DFT results

NbPdGe (space group P-62m), neutral H interstitial, 27-atom cell, from the pure elements by HSE06 (remark: doubtful: it includes the strain energy of another functional's geometry) => ΔEf 0.33 eV
Pd₅Al₂ (space group P-1), neutral Al vacancy defect, Al-rich case, periodic cell with 28 atoms by r2SCAN => ΔEf 3.02 eV
V₁₂Ga₃Sn (space group Pmmm), neutral vanadium-on-Ga antisite (site 1 of 2), 32 atoms per supercell, pure elements as reference by PBEsol => ΔEf 0.47 eV
ordered Hf₀.₅Zr₀.₅Zn₂ (space group F-43m), neutral Zn-on-Zr antisite, 24 atoms per supercell, pure elements as reference by PBEsol => ΔEf 0.63 eV
MgCd₂ZnS₄ (space group R3m), neutral Zn-on-Mg antisite, 32 atoms per supercell, pure elements as reference by r2SCAN => ΔEf 1.43 eV
ordered ZnSe₀.₅Te₀.₅ (space group R3m), neutral Zn-on-Te antisite, 28 atoms per supercell, pure elements as reference by PBEsol => ΔEf 3.29 eV
Zr3Ta2WC6 (space group P1), neutral Zr vacancy (site 2 of 3), 36-atom cell, from the pure elements by r2SCAN (remark: doubtful: it includes the strain energy of another functional's geometry) => ΔEf 5.55 eV
MgZn₆O₇ (space group Imm2), neutral Zn vacancy defect (site 2 of 3), 28 atoms per supercell, pure elements as reference by r2SCAN+rVV10 => ΔEf 6.24 eV
Heusler NbCo₂Al, neutral Co-on-Nb antisite, 32 atoms per supercell, pure elements as reference by r2SCAN => ΔEf 1.61 eV
Cd₃Zn₂S₄Te (space group Imm2), neutral Zn-on-Cd antisite (site 1 of 3), 30 atoms per supercell, pure elements as reference by r2SCAN+D4+SOC (remark: doubtful: it includes the strain energy of another functional's geometry) => ΔEf -0.10 eV
TiTa₅W₆ (space group C2/m), neutral O interstitial defect, 24 atoms per supercell, pure elements as reference by PBEsol => ΔEf -2.60 eV
LiCd2AlSe4 (space group I-4), neutral Li-on-Cd antisite (site 2 of 2), 40-atom cell, from the pure elements by HSE06 (remark: doubtful: it includes the strain energy of another functional's geometry) => ΔEf 0.83 eV
Sn₄Sb₃Te (space group Cmmm), neutral Sb interstitial, 32 atoms per supercell, pure elements as reference by r2SCAN+rVV10 => ΔEf 1.97 eV
BaVO₂H (space group P4/mmm), neutral O interstitial, 30 atoms per supercell, pure elements as reference by PBEsol => ΔEf -2.49 eV
Ti₃Nb₂ (space group I4/mmm), neutral H interstitial defect, Nb-rich case, periodic cell with 25 atoms by HSE06 (remark: doubtful: it includes the strain energy of another functional's geometry) => ΔEf -0.85 eV
HfNbInC (space group P-3m1), neutral C vacancy defect (next to 6 Nb), 32 atoms per supercell, pure elements as reference by r2SCAN+SOC (remark: doubtful: it includes the strain energy of another functional's geometry) => ΔEf 3.22 eV
Ga₄Al₃P₂As₅ (space group Cm), neutral As vacancy defect (site 5 of 5), 42 atoms per supercell, pure elements as reference by LDA (remark: doubtful: it includes the strain energy of another functional's geometry) => ΔEf 4.00 eV
Sr₄Sn₂Bi₅ (space group P-1), neutral Bi vacancy defect (site 3 of 3), 33 atoms per supercell, pure elements as reference by PBEsol => ΔEf 0.74 eV
Ca2Cu3Ge (space group P63/mmc), neutral Cu vacancy, 36-atom cell, from the pure elements by PBEsol => ΔEf 0.90 eV
Ti₂AlC (space group R3m), neutral Al vacancy defect, 64 atoms per supercell, pure elements as reference by PET-OMAD-S (machine-learned potential) => ΔEf 2.29 eV
KNa₂ScBr₆ (space group R3), neutral Br vacancy defect (next to 1 Sc), 40 atoms per supercell, pure elements as reference by r2SCAN => ΔEf 3.92 eV
CaLa₂Se₄ (space group P2/m), neutral H interstitial defect, 28 atoms per supercell, pure elements as reference by PBEsol => ΔEf 0.94 eV
Sc10As3Se3 (space group P31m), neutral Sc vacancy (15-fold site), 48-atom cell, from the pure elements by HSE06 (remark: doubtful: it includes the strain energy of another functional's geometry) => ΔEf 1.65 eV
Ba₂MgAg₃Sn₄ (space group P-4m2), neutral Ag vacancy defect (5-fold site), 30 atoms per supercell, pure elements as reference by PET-MAD-S 1.6 (machine-learned potential) => ΔEf 0.66 eV
Ba8Au2AgP (space group P2/m), neutral Au vacancy, 24-atom cell, from the pure elements by MACE-MPA-0 (machine-learned potential) => ΔEf 1.60 eV
Sc₃Pt₇Si₄ (space group P-1), neutral Pt vacancy defect (next to 5 Pt, 4 Sc and 3 Si), 28 atoms per supercell, pure elements as reference by r2SCAN => ΔEf 2.12 eV
ScRhIn₅ (space group P4/mmm), neutral Rh vacancy defect, 28 atoms per supercell, pure elements as reference by optB88-vdW (remark: doubtful: it includes the strain energy of another functional's geometry) => ΔEf 1.09 eV
TaMo₂Si₆ (space group C222), neutral Mo vacancy defect, 36 atoms per supercell, pure elements as reference by PBEsol => ΔEf 3.30 eV
Zr₃MoC₂N₂ (space group P1), neutral C vacancy defect (next to 1 Mo and 5 Zr), 32 atoms per supercell, pure elements as reference by HSE06 (remark: doubtful: it includes the strain energy of another functional's geometry) => ΔEf 1.38 eV
Pb4S3Se (space group R-3m), neutral Se-on-S antisite (site 2 of 2), 32-atom cell, from the pure elements by rVV10 (remark: doubtful: it includes the strain energy of another functional's geometry) => ΔEf 0.34 eV
MoCoNi₂ (space group I4/mmm), neutral Co-on-Ni antisite, 36 atoms per supercell, pure elements as reference by r2SCAN+rVV10 (remark: doubtful: it includes the strain energy of another functional's geometry) => ΔEf 0.46 eV
TaNb₂MoS₈ (space group Pmm2), neutral Mo-on-Nb antisite (site 2 of 2), 24 atoms per supercell, pure elements as reference by r2SCAN+D3(BJ) => ΔEf 0.69 eV